Calculated properties

With r²SCAN+rVV10, we obtain for Ru-site Co in RuPdGa2 (Fm-3m, no. 225) (1 in 8) (remark: doubtful) a net spin moment of the cell of 1.304 μB.
With HSE06, we obtain for a (0001) slab of hexagonal LaH3O3 (P63/m, no. 176) (3.8 Å film) a theoretical smallest direct gap of 5.942 eV.
With WC, we obtain for Rh2Pt3 (I4/mmm, no. 139) a density of states within about 0.4 eV of the Fermi level of 1.595 states/eV per atom.
Calculations on HgAsP (R3m) with HISS yield a theoretical widest gap near the Fermi level of 1.239 eV and a theoretical gap between filled and empty levels of 1.239 eV.
Calculations on a (100) slab of FeRhNi2 (I4/mmm, no. 139) (7.1 Å film) with PBEsol yield a density of states within about 0.2 eV of the Fermi level of 1.082 states/eV per atom, a spin polarisation near the Fermi level of -25.57 % and a largest spin moment on one atom of 3.106 μB.
With PBEsol, we obtain for the (100) surface of ZnSiO3 (Pnma) (9.8 Å film) a surface energy of 1.17 J/m2.
Calculations on the (100) surface of YNiO3 (Pnma) (8.2 Å film) with PBEsol+DMFT yield a largest lasting moment of a d shell in the paramagnet of 0.941 μB and a largest instantaneous moment of a d shell of 1.373 μB.
Calculations on a (110)-oriented film of Hf2NbGa (about 7 Å thick, with In for the outermost Ga) with HSE06 yield a work function of 4.64 eV.